First-principles data

CuGaAl, (110)-cut slab, thickness ≈ 8 Å, Si substituted for the outermost Al by DFT-PBE => WF 4.65 eV
Si$_2$CGe in No. 8, (010) surface plane, 3.4 Å thick layer by DFT-PBEsol => surface formation energy 0.90 J m-2